Computed values

We ran PBEsol on the Pd_Rh defect in RhCo₃ [P6̄m2] (with 25% palladium) and found that its electronic density of states near the Fermi level (within about 0.4 eV) is 1.073 states/eV per atom, its degree of spin polarisation around EF is -34.04 %, its net μ_spin per cell is 21.81 μ_B and its maximum spin magnetic moment on a single atom is 1.732 μ_B.

We ran r2SCAN+rVV10 on the Se_P defect in TiVP₂Te₆ [C2] (with 16.7% selenium) and found that its electronic density of states near the Fermi level (within about 0.4 eV) is 0.428 states/eV per atom, its degree of spin polarisation around EF is 16.57 %, its net μ_spin per cell is 4.971 μ_B and its maximum spin magnetic moment on a single atom is 2.174 μ_B.

We ran r2SCAN on K₂RhF₆ [P3̄m1] and found that its electronic density of states near the Fermi level (within about 0.4 eV) is 0.278 states/eV per atom, its degree of spin polarisation around EF is -82.70 % and its maximum spin magnetic moment on a single atom is 0.588 μ_B.

When the neutral Cᵢ defect in rhombohedral Sb (32 atoms/cell) is calculated with PBE, the electronic density of states near the Fermi level (within about 0.4 eV) is 0.341 states/eV per atom.

We ran PBEsol on the neutral Al_Cu defect in TiCuAl₄ [Cmmm] (24 atoms/cell) and found that its electronic density of states near the Fermi level (within about 0.4 eV) is 0.520 states/eV per atom.

When a free-standing 2D crystal of ZrSnSe₄ is calculated with PBEsol, the electronic density of states near the Fermi level (within about 0.4 eV) is 0.229 states/eV per atom.

When the Sb_W defect in W₂MoN₃ [P6̄m2] (1 of 8 replaced) is calculated with PBE, the electronic density of states near the Fermi level (within about 0.4 eV) is 0.313 states/eV per atom.

When the neutral V_Ni defect in CoNi₃Si₈ [Pm3̄m] (24 atoms/cell) is calculated with r2SCAN, the electronic density of states near the Fermi level (within about 0.4 eV) is 0.201 states/eV per atom.

We ran PBE on Sc substituting for Ti in FeB-type TiSi [Pnma] (12.5% Sc) and found that its electronic density of states near the Fermi level (within about 0.4 eV) is 0.459 states/eV per atom.

When dyscrasite (Ag₃Sb) [Pmm2] is calculated with r2SCAN, the electronic density of states near the Fermi level (within about 0.4 eV) is 0.288 states/eV per atom.

We ran PBE on the Si_Al defect (next to 1 N) in GaAl₃N₃P [P3m1] (1 of 12 replaced) and found that its electronic density of states near the Fermi level (within about 0.4 eV) is 0.086 states/eV per atom.

When AuTl2 [I4/mcm] is calculated with r2SCAN+D3(BJ), the electronic density of states near the Fermi level (within about 0.4 eV) is 0.420 states/eV per atom.

When HfZr₂N₃ [Immm] is calculated with AM05, the electronic density of states near the Fermi level (within about 0.4 eV) is 0.319 states/eV per atom.

We ran PBEsol on a neutral C interstitial in fluorite-type PtAl2 [Fm-3m] (24-atom cell) and found that its electronic density of states near the Fermi level (within about 0.4 eV) is 0.320 states/eV per atom.

When MoSi₃C₄ [P3m1] is calculated with PBEsol, the electronic density of states near the Fermi level (within about 0.4 eV) is 0.230 states/eV per atom.

We ran LDA on the neutral Va_V defect in V₂AlC MAX phase [P6₃/mmc] (32 atoms/cell) and found that its electronic density of states near the Fermi level (within about 0.4 eV) is 0.564 states/eV per atom.

We ran PBE on Cl substituting for Se in a sheet of ZrSnS2Se2 (8.33% Cl) and found that its electronic density of states near the Fermi level (within about 0.4 eV) is 0.132 states/eV per atom.

We ran PBE+D3(BJ) on the Al_Si defect (site 4 of 4) in SnSi₄C₃Ge₂ [Cm] (1 of 12 replaced) and found that its electronic density of states near the Fermi level (within about 0.4 eV) is 0.174 states/eV per atom.

We ran LDA on Pd [Fm3̄m] (remark: doubtful) and found that its electronic density of states near the Fermi level (within about 0.4 eV) is 1.539 states/eV per atom.

We ran r2SCAN on the In_Sn defect in Ag₂CuSn [Pmn2₁] (1 of 8 replaced) and found that its electronic density of states near the Fermi level (within about 0.4 eV) is 0.257 states/eV per atom.

We ran PBE on Zr₅CN₄ [R3̄m] and found that its electronic density of states near the Fermi level (within about 0.4 eV) is 0.286 states/eV per atom.

We ran r2SCAN on the N_C defect in Cr₂GaC MAX phase (with 12.5% nitrogen) and found that its electronic density of states near the Fermi level (within about 0.4 eV) is 0.870 states/eV per atom.

We ran vdW-DF2 on a neutral Hf vacancy in HfMoC [Pnma] (24-atom cell) and found that its electronic density of states near the Fermi level (within about 0.4 eV) is 0.602 states/eV per atom.

We ran WC on the neutral V_Na defect in NaCrN₂ [I4̄2d] (32 atoms/cell) and found that its electronic density of states near the Fermi level (within about 0.4 eV) is 0.407 states/eV per atom, its degree of spin polarisation around EF is 24.80 %, its net μ_spin per cell is 5.402 μ_B and its maximum spin magnetic moment on a single atom is 0.738 μ_B.